Computed values

Within B3LYP-D4/C-PCM with no outer waters, aqueous [RuO2(OH)(H2O)2]⁺ (trigonal bipyramidal, singlet) (remark: a closed shell was kept, though an open one is lower) is found to have a highest harmonic vibrational frequency of 3752 cm⁻¹.